At the SCAN level, ordered Hg0.25Zn0.75S0.5Te0.5 in P3m1 (remark: doubtful: it includes the strain energy of another functional's geometry) shows a formation energy of -0.49 eV per atom.

At the DFT (PBEsol) level, VMoSi2C4 in P3m1 shows a formation energy of 0.08 eV per atom.

According to DFT (r2SCAN), ordered Hg0.75Zn0.25Se0.25S0.5Te0.25 in Cm has a formation energy of -0.35 eV per atom.

According to DFT (PBEsol), ordered Mg0.25Cd0.75Se in P-43m has a formation energy of -0.72 eV per atom.

According to DFT-LDA, BaSO4 in Cmcm (remark: doubtful: it includes the strain energy of another functional's geometry) has a formation energy of -2.60 eV per atom. As measured, BaSO4 (Pnma) has a formation enthalpy of -1473.2 kJ/mol (298 K).

According to DFT-LDA, ordered ScAgAl0.75In0.25 in Imm2 (remark: doubtful: it includes the strain energy of another functional's geometry) has a formation energy of -0.43 eV per atom.

According to hybrid DFT (HSE06), InAl2AsSb2 in P3m1 has a formation energy of -0.29 eV per atom.

At the DFT (PBEsol) level, Y2Mn2IrRuGe4 in C222 shows a formation energy of -0.64 eV per atom.

At the r²SCAN+rVV10 level, Mg2PbGePAs3 in P1 shows a formation energy of -0.28 eV per atom.

According to DFT (PBEsol), MoAuZn in P4mm has a formation energy of 0.10 eV per atom.

At the MACE-MPA-0 (machine-learned potential) level, MgSiAs2 in Pna21 shows a formation energy of -0.31 eV per atom.

According to DFT (r2SCAN), Cd2Zr3O8 in C2/m has a formation energy of -2.87 eV per atom.

According to rSCAN, PbGe7 in Pmm2 (remark: doubtful: it includes the strain energy of another functional's geometry) has a formation energy of 0.10 eV per atom.

According to N12, ordered Sn0.5Si3Ge2.5C in R3m has a formation energy of 0.30 eV per atom.

At the DFT (r2SCAN) level, Sr2As2O2Te3 in C2/m shows a formation energy of -1.43 eV per atom.

At the DFT-LDA level, ordered Ga0.75Al0.25As0.25Sb0.75 in P3m1 (remark: doubtful: it includes the strain energy of another functional's geometry) shows a formation energy of -0.13 eV per atom.

At the DFT (PBEsol) level, ordered MgSe0.5Te0.5 in I-42d shows a formation energy of -1.01 eV per atom.

According to BEEF-vdW, RbLiBr2 in R-3m has a formation energy of -1.75 eV per atom.

At the optB88-vdW level, Ag3TaSe4 in P-43m shows a formation energy of -0.35 eV per atom.

According to hybrid DFT (HSE06), WPd4 in I4/m has a formation energy of -0.14 eV per atom.

At the rVV10 level, AsBi2P3 in Cm shows a formation energy of 0.13 eV per atom.

According to PET-OMAD-S+D3(BJ) (machine-learned potential), ZrSe2Cl2 in P-1 has a formation energy of -1.38 eV per atom.

According to rev-vdW-DF2, Y5LuN6 in C2/m (remark: doubtful: it includes the strain energy of another functional's geometry) has a formation energy of -2.00 eV per atom.

At the BEEF-vdW level, TiMoS4 in R3m shows a formation energy of -1.04 eV per atom.

At the r²SCAN+SOC level, LiThNSe in R-3m shows a formation energy of -1.91 eV per atom.

At the mBEEF level, Al2PBi in I-42d (remark: doubtful: it includes the strain energy of another functional's geometry) shows a formation energy of -0.33 eV per atom.

According to r²SCAN+rVV10, LaHf2Ni in P4/mmm has a formation energy of 0.00 eV per atom.

At the DFT (PBEsol) level, ordered CdS0.5Se0.25Te0.25 in P-4m2 shows a formation energy of -0.54 eV per atom.

At the DFT-LDA level, SrMg2Bi2 in P-3m1 shows a formation energy of -0.67 eV per atom.

At the hybrid DFT (HSE06) level, Nb2RuCo in P4/mmm shows a formation energy of 0.03 eV per atom.

At the PBEsol+D3(BJ) level, GaSnSe3 in P-31m shows a formation energy of -0.29 eV per atom.

According to r²SCAN+SOC, AuAg3In2 in Amm2 has a formation energy of -0.08 eV per atom.